Simulation summary

crystal	space group	system	theory	remark	result	expt.
InAl₂P₃	Cc, #9	-	G0W0 with spin-orbit coupling	-	theoretical bandgap 2.57 eV	-
Ti₂InN MAX phase	-	-	r²SCAN+rVV10	-	magnetic moment 0.00 Bohr magnetons per atom	-
α-SnSe	Pnma	-	r²SCAN+rVV10	-	formation energy per atom -0.48 eV per atom	formation enthalpy -88.7 kJ/mol (298.15 K)
Na4CoO3	Cc	-	r²SCAN+U	-	min ω_opt(Γ) 56 cm-1	-
YGa₃N₄	Cm, #8	temperature: 300, mass of: Ga, mass: 27.0	Boltzmann equation in r²SCAN, with Ga's mass set to 27	-	r2SCAN Boltzmann-transport lattice thermal conductivity κ_lat at 300 K, averaged over x, y and z, with the mass of one element artificially changed 27.28 W m-1 K-1; largest eigenvalue of κ_lat (r2SCAN, phonon BTE, T = 300 K, one element's mass altered) 40.66 W m-1 K-1; κ_lat along the lowest-conductivity axis (T = 300 K, BTE, r²SCAN, mass of one atomic species changed) 18.53 W m-1 K-1; κ_lat anisotropy ratio (max/min) at 300 K from the r2SCAN phonon BTE with mass substitution on a single element 2.19; r2SCAN BTE isotope-pure κph at T = 300 K, averaged over directions, with one element assigned a different mass 27.54 W m-1 K-1; r²SCAN BTE mode-averaged phonon linewidth normalized by frequency at 300 K with mass substitution on one element 0.60 %	-
CuIn₅Te₈	P4̄, #81	-	r²SCAN+rVV10	-	average volume per atom 33.9 Å3/atom	-
Li3V5O10	P-1	-	r²SCAN+U	-	wavenumber of the softest optical phonon -72 cm-1	-
MnBr₂	P3̄m1, #164	-	r²SCAN+U+rVV10	-	average volume per atom 26.9 Å3/atom	-
SrNdInO₄	I4mm, #107	-	r2SCAN	4f levels left out	theoretical smallest direct gap 4.18 eV	-
Mg₂GaPN₄(230)	Pmn2₁, #31	-	r2SCAN	-	surface energy σ 1.58 J/m^2	-
Mg4TeSe2S	P-4m2	-	r2SCAN	-	lattice thermal conductivity κa at 300 K from r2SCAN BTE calculations 12.36 W m-1 K-1; lattice thermal conductivity along the b axis at 300 K (BTE, r2SCAN) 12.36 W m-1 K-1; r2SCAN BTE lattice thermal conductivity along c at 300 K 6.86 W m-1 K-1; phonon mean-free-path at a normalised accumulated thermal conductivity of 0.5 at 300 K (Peierls–Boltzmann equation, r²SCAN) 59.2 nm; isotopically pure average lattice thermal conductivity at 300 K (r2SCAN, BTE) 11.14 W m-1 K-1; four-phonon scattering rate of heat-carrying phonons normalized to their total rate at 300 K (Boltzmann equation, r2SCAN functional) 12.0 %	-
ScVO2(TeO3)2	P21/c	-	HSE06	-	theoretical smallest direct gap 3.77 eV; theoretical density 4.16 g/cm3; formation energy ΔEcp relative to the most competing phases 39 meV atom⁻¹	density 4.742 g/cm³ (calculated from unit cell)
SnTe3	P21/m	(10-2) surface	r²SCAN+rVV10	-	surface energy σ 0.32 J/m^2	-
Cd₂SiS₄	I4̄2m, #121	-	a model fitted to full electron-phonon transport (PBEsol, on bands fitted to HSE06's)	-	n-type PF_max (averaged over directions, model fitted to full electron-phonon matrix elements) 3.4 μW/(cm K²)	-
PbSnO₄	I4̄, #82	-	HSE06	-	theoretical bandgap 2.63 eV	-
BaAg₄Al₆	P6̄m2, #187	-	PBEsol	-	electron-phonon resistivity at 300 K 17.5 μΩ cm	-
Y₂ZnO₄	Fd3̄m, #227	-	r²SCANh	-	theoretical bandgap 4.08 eV	-
alpha-BiTaO₄	-	-	r2SCAN	-	r2SCAN high-frequency relative permittivity 5.35	-
Li₂ThAu₄	I4/mmm, #139	-	r2SCAN	-	theoretical density 12.95 g/cm3; formation energy ΔEcp relative to the most competing phases -47 meV atom⁻¹; cohesive energy per atom 3.92 eV per atom; density of states at the Fermi level 0.46 per eV per atom	-
Y₃AlN₂	P6₃/mmc, #194	-	r2SCAN	-	formation energy per atom -1.36 eV per atom	-
stannite Cu2ZnSiTe4	I-42m	temperature: 300	Boltzmann equation in PET-MAD, on a structure that the potential relaxed and DFT didn't	-	off-diagonal fraction κOD/κL at 300 K (phonon Boltzmann transport, MLFF) 0.74 %; proportion of heat-carrying phonon scattering due to 4-phonon interactions at 300 K (Peierls-Boltzmann equation, machine-learning force field) 15.5 %; mean free path above which phonons carry half of the heat at 300 K (Boltzmann transport, machine-learned potential) 199.3 nm; lattice contribution to the a-axis thermal conductivity at 300 K (MLFF + BTE) 10.34 W m-1 K-1; BTE-calculated LTC along the b axis at 300 K using a machine-learning force field (MLFF) 10.34 W m-1 K-1; phonon thermal conductivity along the c axis at 300 K from the BTE with an ML potential 9.91 W m-1 K-1	-
Sr₂La₂O₅	Cmcm, #63	-	PBEsol	-	theoretical bandgap 2.98 eV	-
CuInTeS	I212121	-	HSE06	-	average volume per atom 25.8 Å3/atom	-
Rb₂PtSb(310)	Cmcm, #63	-	r²SCAN+rVV10	-	surface energy σ 0.24 J/m^2	-